Formula & Functional & Remark & Reaction threshold energy from thermochemistry at 0 K [eV] \\
\hline
WCl2 + S⁺ + 2e⁻ channel in the electron ionization of gas-phase WSCl2 & ωB97M-V//ωB97X-D3(BJ) & not checked against measurements; a ground state's spin is unsure & 15.83 \\